Computed values

1. AgCrTe2 (R-3m), (10-10) surface, 5.7 Å film: r²SCAN density of states within about 0.2 eV of the Fermi energy 0.380 states/eV per atom, spin polarization around the Fermi energy 40.69 %, largest single-site spin moment (m_max) 3.864 Bohr magnetons
2. RhGe (Pnma): PBEsol density of states within about 0.2 eV of the Fermi energy 0.438 states/eV per atom
3. ZrS(100) slab (P4/nmm), 5.4-Å-thick slab: LDA (remark: doubtful: the cell's symmetry or starting geometry may have kept it from a lower structure) density of states within about 0.2 eV of the Fermi energy 1.030 states/eV per atom
4. Sc₄Zr₅(110) slab (I4/mmm), 13.5-Å-thick slab: HISS density of states within about 0.2 eV of the Fermi energy 0.855 states/eV per atom
5. Nb₃Ru(100) slab (Immm), 9.6-Å-thick slab: HSE06 density of states within about 0.2 eV of the Fermi energy 0.695 states/eV per atom
6. FeCo4, (0001) film, about 8 Å thick ({111} on the underlying cubic axes), with Pt for the outermost Co: rev-vdW-DF2+SOC density of states within about 0.2 eV of the Fermi energy 1.013 states/eV per atom, largest single-site spin moment (m_max) 2.475 Bohr magnetons, magnitude of the largest atomic orbital magnetic moment 0.096 Bohr magnetons
7. O3-type NaTiS₂(112̄0) slab, 10.4-Å-thick slab: r²SCAN density of states within about 0.2 eV of the Fermi energy 0.474 states/eV per atom
8. V₄AuSiC₂(112̄0) slab (P6̄m2), 4.4-Å-thick slab: rMS-RPBEl density of states within about 0.2 eV of the Fermi energy 0.559 states/eV per atom
9. Zr₃NO (R3̄): r²SCAN density of states within about 0.2 eV of the Fermi energy 0.461 states/eV per atom
10. Ca4Al2N (I41/amd), (110) surface, 8.5 Å film: r²SCAN+D3(BJ)-ATM density of states within about 0.2 eV of the Fermi energy 0.399 states/eV per atom
11. Ti2Co3Si (P63/mmc), (10-10) surface, 8.3 Å film: HISS density of states within about 0.2 eV of the Fermi energy 0.606 states/eV per atom
12. TiNbVSn(110) slab (F4̄3m), 6.8-Å-thick slab: r²SCAN (remark: doubtful) density of states within about 0.2 eV of the Fermi energy 0.636 states/eV per atom, spin polarization around the Fermi energy -42.90 %, largest single-site spin moment (m_max) 2.624 Bohr magnetons
13. HfSbSe₄ (C2/m): r²SCAN+D3(BJ) density of states within about 0.2 eV of the Fermi energy 0.311 states/eV per atom
14. VMo2CrN4 (P-6m2), (11-20) surface, 5.5 Å film: HSE06 density of states within about 0.2 eV of the Fermi energy 0.350 states/eV per atom
15. RhIn₂ (P6̄2m): HSE06 density of states within about 0.2 eV of the Fermi energy 0.228 states/eV per atom
16. TaWMo₂ (Imm2): HISS density of states within about 0.2 eV of the Fermi energy 0.319 states/eV per atom, ⟨vF⟩ 8.547 10⁵ m/s